Computed values

monoclinic RbNaScF5 (C2/c) | r2SCAN meta-GGA | theoretical smallest direct gap: 7.42 eV